Simulation summary

| Formula | Symmetry | System | Method | Remark | Result |
|---|---|---|---|---|---|
| Sr2Pb3 | P4/mbm | (100) surface, 8.4 Å film | GGA-PBE | - | mean distance to the nearest neighbour 3.276 Å; distance between the film's outermost nuclei 6.775 Å; shortest distance between two atoms 3.106 Å |
| RuO2 (ruthenium oxide) | P42/mnm | substitutional N impurity at the O site (N_O), 1 in 16 | RPBE | doubtful: the average over energy may be far from the value at the Fermi level itself, and can even change the other way | density of states within about 0.4 eV of the Fermi level 0.647 states/eV per atom |
| Cd8Se3Te5 | Pm | substitutional In impurity at the Cd site (In_Cd) (site 6 of 8), 6.25% In | HSE | doubtful | calculated widest gap near the Fermi level 0.478 eV; net spin moment of the cell 0.453 μB; largest spin moment on one atom 0.092 μB |
| normal spinel dizinc stannate | - | - | rigid-ion Morse (force field) | - | volume 11 Å³ per atom |
| Cd3SSeTe | Imm2 | (010) surface, 11.1 Å film | HSE06@PBE | - | ionization energy 5.9 eV |
| Y2Pt2SiTe | R3m | neutral Y vacancy (10-fold site), 24-atom cell | GGA-PBEsol | - | density of states within about 0.4 eV of the Fermi level 0.320 states/eV per atom |
| BaSnGe2 | Cmcm | (001) surface, 5.2 Å film | DFT-LDA | doubtful | density of states at the Fermi level 0.533 states/eV per atom |
| Pd3Ni4 | R-3m | - | GGA-PBEsol | - | density of states within about 0.4 eV of the Fermi level 1.577 states/eV per atom; spin polarisation near the Fermi level -52.08 %; largest spin moment on one atom 0.752 μB |